DFT results

## monoclinic CaGe2O5, Na_Ca, 1 in 4
DFT-r2SCAN results
cell parameter a: 6.582 Å
lattice parameter b: 8.761 Å
lattice constant c: 6.995 Å
average distance from the impurity site to the 7 nearest atoms: 2.481 Å
ΔV_atom/V_atom: 0.838 %

## ThNiAl [P31m], Pb substituting for Al, 1 in 9
DFT-r2SCAN results
cell parameter a: 7.086 Å
lattice constant c: 4.088 Å
average distance from the impurity site to the 6 nearest atoms: 2.860 Å
ΔV_atom/V_atom: 1.913 %

## stannite Cu2ZnSiTe4 [I-42m], Zr substituting for Zn, 1 in 5
DFT-r2SCAN results
cell parameter a: 6.033 Å
lattice constant c: 11.87 Å
average distance from the impurity site to the 4 nearest atoms: 2.776 Å
ΔV_atom/V_atom: 1.642 %

## Mg3Cd3S2Te4 [P1], Sb substituting for Te (site 3 of 4), 1 in 12
DFT-r2SCAN results
cell parameter a: 4.372 Å
lattice parameter b: 8.911 Å
lattice constant c: 9.872 Å
average distance from the impurity site to the 4 nearest atoms: 2.773 Å
ΔV_atom/V_atom: -0.077 %